Calculated properties

According to DFT (r2SCAN), PdInTaO$_{6}$ (space group P4$_{2}$nm) (at 300 K) has a third- to second-order force ratio F$_{3}$/F$_{2}$ in percent at classical thermal displacements of 14, a percentage of the inverse lifetime of heat-carrying phonons due to four-phonon collisions of 4 and a percentage contribution of tunneling to thermal conductivity of 2. At the DFT (r2SCAN) level, CoIn3 (space group P42/mnm) (at 300 K) shows a third- to second-order force ratio F$_{3}$/F$_{2}$ in percent at classical thermal displacements of 19, a percentage of the inverse lifetime of heat-carrying phonons due to four-phonon collisions of 11 and a percentage contribution of tunneling to thermal conductivity of 11. According to DFT (r2SCAN), BaCu$_{2}$(AsO$_{4}$)$_{2}$ (space group P2$_{1}$/c) (at 300 K) has a third- to second-order force ratio F$_{3}$/F$_{2}$ in percent at classical thermal displacements of 17, a percentage of the inverse lifetime of heat-carrying phonons due to four-phonon collisions of 19 and a percentage contribution of tunneling to thermal conductivity of 27. At the DFT (r2SCAN) level, ordered Sn$_{0.25}$Ge$_{0.5}$Si$_{0.25}$ (space group I-42d) (at 600 K) shows a third- to second-order force ratio F$_{3}$/F$_{2}$ in percent at classical thermal displacements of 21, a percentage of the inverse lifetime of heat-carrying phonons due to four-phonon collisions of 18 and a percentage contribution of tunneling to thermal conductivity of 1. At the r2SCAN+U level, Ba$_{4}$Mn$_{3}$ScO$_{12}$ (space group R-3m) (at 600 K) shows a third- to second-order force ratio F$_{3}$/F$_{2}$ in percent at classical thermal displacements of 24, a percentage of the inverse lifetime of heat-carrying phonons due to four-phonon collisions of 11 and a percentage contribution of tunneling to thermal conductivity of 19. According to DFT (r2SCAN), Cr$_{4}$GeS$_{8}$ (space group F-43m) (at 300 K) has a third- to second-order force ratio F$_{3}$/F$_{2}$ in percent at classical thermal displacements of 16, a percentage of the inverse lifetime of heat-carrying phonons due to four-phonon collisions of 3 and a percentage contribution of tunneling to thermal conductivity of 1. According to DFT (r2SCAN), CuScZrS4 (space group Imma) (at 600 K) has a third- to second-order force ratio F$_{3}$/F$_{2}$ in percent at classical thermal displacements of 28, a percentage of the inverse lifetime of heat-carrying phonons due to four-phonon collisions of 14 and a percentage contribution of tunneling to thermal conductivity of 12. According to DFT (r2SCAN), Al2GeO4 (space group Ama2) (at 300 K) has a third- to second-order force ratio F$_{3}$/F$_{2}$ in percent at classical thermal displacements of 15, a percentage of the inverse lifetime of heat-carrying phonons due to four-phonon collisions of 11 and a percentage contribution of tunneling to thermal conductivity of 3. At the DFT (r2SCAN) level, Mg$_{2}$GaO$_{2}$(BO$_{3}$) (space group Pbam) (at 600 K) shows a third- to second-order force ratio F$_{3}$/F$_{2}$ in percent at classical thermal displacements of 19, a percentage of the inverse lifetime of heat-carrying phonons due to four-phonon collisions of 10 and a percentage contribution of tunneling to thermal conductivity of 18. At the r2SCAN+U level, CaMg$_{14}$NiO$_{16}$ (space group Pmmm) (at 300 K) shows a third- to second-order force ratio F$_{3}$/F$_{2}$ in percent at classical thermal displacements of 12 and a percentage of the inverse lifetime of heat-carrying phonons due to four-phonon collisions of 4. According to DFT (r2SCAN), ScCoAl5 (space group P4/mmm) (at 600 K) has a third- to second-order force ratio F$_{3}$/F$_{2}$ in percent at classical thermal displacements of 19, a percentage of the inverse lifetime of heat-carrying phonons due to four-phonon collisions of 10 and a percentage contribution of tunneling to thermal conductivity of 4. At the DFT (r2SCAN) level, trivanadium tetrasulfide (space group P6$_{3}$/m) (at 600 K) shows a third- to second-order force ratio F$_{3}$/F$_{2}$ in percent at classical thermal displacements of 24, a percentage of the inverse lifetime of heat-carrying phonons due to four-phonon collisions of 15 and a percentage contribution of tunneling to thermal conductivity of 10.